Crystal; Symmetry; System; lab value; Method; Remark; Result
NbTi3Si4; No. 47; neutral Si on the Ti site (Si_Ti) (site 2 of 3), 32 atoms per supercell, pure elements as reference; -; PET-OMAD-S (machine-learned potential); -; E_form 1.17 eV
K3B2Nb3O12; No. 157; K-site Ba (Ba_K), sublattice concentration 1/6; -; r2SCAN meta-GGA; doubtful: two programs disagree under PBEsol; substitution energy -1.95 eV
AlN; -; neutral native Al interstitial (Al_i), 48-atom host supercell, N-rich regime; -; revPBE+D3(BJ); doubtful: it includes the strain energy of another functional's geometry; E_form 12.66 eV
Sc2TiSiO7; No. 8; -; -; DFT (PBE); doubtful; electron band mass 3.31 m0
Nb2AsP (010); No. 44; film thickness 3.4 Å; -; DFT (PBE); -; "⟨dNN⟩ 2.450 angstrom; z_max − z_min of the slab's atomic positions 4.823 angstrom; shortest interatomic distance 2.412 angstrom"
alpha-quartz SiO2 (0001); No. 154; film thickness 9.2 Å; SiO2 (amorphous): ionisation energy 9.4 eV; DFT-LDA; -; VBM depth below vacuum 8.67 eV
Na3AgLi4S4; P-43m; -; -; DFT (PBE); -; "hole effective mass (harmonic mean over directions) 0.816 m0; Hill-averaged shear modulus GH 13.53 GPa; isotropic Young's modulus in the Voigt–Reuss–Hill (VRH) scheme 36.26 GPa; highest zone-center phonon frequency of the computed cell 341.9 cm-1; mixing enthalpy with respect to F-43m NaLiS and F-43m AgLiS 3.159 meV per atom; Poisson's ratio νH in the Hill approximation 0.340"
AlBN2 (11-20); No. 156; film thickness 5.7 Å; -; DFT (PBE); -; electron affinity χ 2.75 eV
CoCO3; R-3c; neutral C vacancy, 40-atom cell; -; DFT (PBE); -; "average outward breathing displacement of the defect's nearest neighbours 0.342 angstrom; largest atomic shift in the host crystal 0.355 angstrom"
SnSiC2; No. 156; neutral C vacancy defect (Vac_C) (next to 1 Si), 32 atoms/cell; -; DFT (PBEsol); doubtful; "net spin magnetization integrated over the cell 0.436 Bohr magnetons; maximum site-projected spin moment 0.083 Bohr magnetons"
LaSbO4 (010); No. 60; film thickness 6.5 Å; -; r2SCAN meta-GGA; -; electron affinity χ 2.11 eV
Ge3C; No. 186; neutral Cu in an interstitial position (Cu_i), 32-atom host supercell, Ge-rich regime; -; DFT (PBE); doubtful: it includes the strain energy of another functional's geometry; E_form 2.10 eV